DFT-LDA gives tetragonal ZrGa2Ge (P4/mmm) an energy of formation of -0.4 eV/atom. r²SCAN+D3(BJ)-ATM gives monoclinic InGa3As3N (Pm) (uniaxial strain ε = +3.6% along [001]) a volume of 21 Å³/atom.